rev-vdW-DF2//r²SCAN+rVV10 gives the etch step (*Ge)3GeH + Br(g) → (*Ge)3Ge• + HBr(g) (Br• taking H) on Ge(111), with one H on each top Ge atom (1.25 nm² cell) (remark: r2SCAN+rVV10 missed its lab check on barriers; no saddle was found; semilocal DFT tends to lower or remove radicals' barriers) a max(E_later − E_earlier) over all pairs of states on the reaction pathway, desorption included of 0.28 eV.

r2SCAN predicts that an O atom (neighbours Ga at 1.83 Å (which has 4 O), Zn at 1.96 Å (4 O), In at 2.18 Å (3 O); 3.1 Å from the defect) at an O vacancy holding one H (charge 0; as H on metal; the missing O was bonded to 2 In and 1 Zn; nearest metals In at 2.1 Å, Zn at 2.5 Å, In at 2.5 Å, Zn at 2.6 Å and Zn at 3.7 Å) in low-density amorphous structure of InGaZnO4 at 4.75 grams per cubic centimetre (remark: a learned potential made the glass; this form is never the stable one in HSE06) has a Ns↑ − Ns↓ in the atom's PAW sphere of 0.009 electrons and a spin-up minus spin-down p occupancy of the atom's PAW sphere of 0.062 electrons.

DD-r²SCAN predicts that a substitutional calcium impurity at the gallium site next to a substitutional phosphorus impurity at the nitrogen site in hexagonal gallium nitride (spin-polarized, total moment 0 μB at charge state +3 and 1 μB at charge state +2, not the lowest-energy structure but a metastable one at charge state +2) (remark: it has rearranged away from the named sites; one charge is never the lowest (negative U); the same atoms are lower as another defect; a lower electronic state was found; such values missed their lab check) has an E(q = +3, Req of q = +2) − E(q = +3, Req of q = +3) of 1.65 eV and an E(q = +2, Req of q = +3) − E(q = +2, Req of q = +2) of 2.19 eV.

r²SCAN+rVV10 predicts that fluorinated α-Al2O3(0001) (15.3 bridging F/nm²) after adsorption of 2.9 HF/nm² (1.37 nm² supercell) (remark: a rebuilt layer, which a real surface needn't reach; from a provisional projection) has a back-bond strength as mean ICOHP before modification, O–Al bonds that stay intact at surface O bonding to 1 added H of -4.61 eV and an average O-Al back-bond ICOHP after surface modification (unbroken bonds, surface O with 1 added H) of -4.18 eV.

HSE06-D3(BJ)//r²SCAN+rVV10 predicts that the ligand transfer F* + AlCl2(CH3) → Cl* + AlFCl(CH3), which hands Cl to a top Si atom (originally bonded to 3 O and 1 F) on amorphous SiO2 with 4.1 F/nm² (1.45 nm² supercell) (remark: r2SCAN+rVV10 missed its lab check on barriers; a higher saddle may lie on the way; one patch of a glass that a learned potential made; the surface is metastable, as it has a lower form) has an activation energy from the adsorbed state of 1.05 eV, an ETS relative to the separated reactants of 0.15 eV, a reverse activation barrier relative to the adsorbed products of 0.89 eV and a largest cumulative energy rise from any state to a later one on the reaction and desorption pathway of 1.20 eV.

DD-RSH-CAM predicts that a substitutional bismuth impurity at the selenium site in GeAsSe (space group Pnna) (remark: a further charge may be stable; this method missed its lab check) has a lower end of the stable charge-state range of -1 e.

r2SCAN predicts that In at the Σ13 (431)[-111] STGB in bcc Mo (one impurity atom per 1.01 nm²) (remark: only its sign was checked against measurements) has a Rice-Wang strengthening energy per solute atom (positive = strengthening, negative = embrittling), solute left at its as-cleaved site of -1.42 eV and a change in ideal work of separation per area, solute remaining where cleavage leaves it of -0.22 J/m2.

r²SCAN ΔSCF predicts that an O atom (bonded to 4 Hf at 2.10 to 2.33 Å; 2.4 Å from the defect's centre; 4.1 Å into the monoclinic HfO2(010) from the electrode's outer plane) at H on O's site (1.8 Å into the monoclinic HfO2(010) from the electrode's outer plane) in a stack of monoclinic-phase HfO2(010) between two Mo(110) electrodes (remark: atoms' shifts narrowly missed their lab check; one small model of the interface; atoms move off their sites) has an O 1s BE shift vs. the same atom without the defect of -0.13 eV.

LAK on r²SCAN geometries gives a Zn atom (bonded to 4 O; 3.27 Å from the defect) at an O vacancy holding one H (charge -1; as H on metal; the missing O was bonded to 1 Ga and 3 Zn; nearest metals Zn at 1.7 Å, Ga at 1.8 Å, Zn at 2.1 Å, Zn at 2.1 Å and Ga at 3.4 Å) in amorphous In-Ga-Zn oxide (In:Ga:Zn = 1:3:6) (remark: such values missed their lab check; a learned potential made the glass; it may ionize in a larger cell; metals trap two of the electrons, and in HSE06 such forms are almost never as stable as charge +1) a nuclear quadrupole coupling constant C_Q of ⁶⁷Zn of -18.3 MHz.

PBEsol gives the band of the Si-O stretch of OH bonded to Si (one mode per cell) at the reacting site after the step O-H* + SiMe3(NMe2) → O-SiMe3* + HNMe2 on (0001) surface of β-Si3N4 bearing 6.0 OH and 6.0 NH per square nanometer (1.5 nm² surface cell) (remark: not checked against measurements; the product may have lower forms) a per-cell infrared absorption intensity for light polarized normal to the surface of 29 km/mol.

r2SCAN gives Al-site Sn at the [1-10] symmetric tilt Σ3 (111) grain boundary in CsCl-type NiAl (replacing Al at the most open boundary site, coverage of one solute atom per 0.57 nm²) (remark: not checked against measurements) an energy of the segregated solute minus that of the solute on a substitutional site in bulk NiAl of -0.90 eV.

binary-encounter-Bethe (BEB) theory on G0W0 levels//ωB97X-D3(BJ) gives gaseous RuO2Cl2 (name: dichlorodioxoruthenium) (remark: not checked against measurements) a total electron-impact ionization cross section at 100 eV of 13.8 Å², a total electron-impact ionization cross section at 200 eV of 11.4 Å², a total electron-impact ionization cross section at 500 eV of 6.87 Å² and a total electron-impact ionization cross section at 1000 eV of 4.22 Å².

r²SCAN + transition-state theory with a kT/h prefactor gives O vacancy in the vicinity of the a-Al2O3/a-ZrO2 interface (0.6 Å into the amorphous ZrO2 from interface 1, total charge 0, reaction: the O vacancy + H2 → 2 H on its cations) (remark: one path at one site in one model; the H2 is bound to the site; an end point may not be fully relaxed; more than one step, with one saddle converged; not checked against measurements) a log10 of the backward rate constant in s⁻¹, including ZPE correction, at 125 °C of -0.9 and a log10 of the backward rate constant in s⁻¹, including ZPE correction, at 400 °C of 5.0.

r2SCAN predicts that a free-standing [100] NW (diameter 0.48 nm) of OsAl (space group Pm-3m) (4 atoms per unit cell, composition Al2Os2) (remark: not checked against measurements) has a formation energy per atom relative to the parent bulk crystal at 0 K of 2.158 eV per atom and a surface excess energy based on nominal area at 0 K of 3.07 J/m2.

rev-vdW-DF2 gives subsurface interstitial Cl under the Si-terminated IrSi(011) surface (axes b < a < c, 1.3 Cl atoms/nm², most stable site 2.15 to 4.3 Å deep) (remark: a whole plane shifted sideways, so it may depend on the slab's size; metastable, as a structure with a displaced host atom lies lower) a lowest of the three vibrational frequencies of Cl (host atoms fixed) of 257 cm-1, a vibrational wavenumber of Cl in the frozen host (intermediate mode of three) of 278 cm-1 and a Cl vibrational frequency (highest of three modes, frozen lattice) of 375 cm-1.

TASK on r²SCAN geometries gives SiGe (F-43m) with V on 6.25% of the Ge sites (1.5×10²¹ cm⁻³) (ordered alloy, periodic array of neutral dopants, at the undoped r2SCAN lattice, no spin-orbit coupling) (remark: not checked against measurements) a doping-induced valence band edge shift (aligned at the host cores) of -0.138 eV, a spectral weight retained by the valence band edge of 73 %, a proportion of the VBM wavefunction residing on V of 18 % and a spin splitting at the top of the valence band (E_minority − E_majority) of 0.417 eV.